{"compound": "single S_Si defect 4.6 Å beneath the Si-terminated NiSi2(111) surface", "method": "rev-vdW-DF2", "height of S above the clean surface's top atoms [Å]": -4.58, "displacement of S from the lattice site [Å]": 0.03, "distance from S to the nearest Ni [Å]": 2.38, "distance from S to the nearest Si [Å]": 2.78, "Bader charge of S [e]": -0.52, "largest displacement of a host atom [Å]": 0.09}
{"compound": "S in place of one Co atom in the top plane of the ferromagnetic Co(0001) surface", "method": "rev-vdW-DF2", "height of S above the clean surface's top atoms [Å]": 0.14, "displacement of S from the lattice site [Å]": 0.14, "distance from S to the nearest Co [Å]": 2.51, "Bader charge of S [e]": -0.73, "change in the slab's magnetic moment [μB]": -1.2, "largest displacement of a host atom [Å]": 0.04}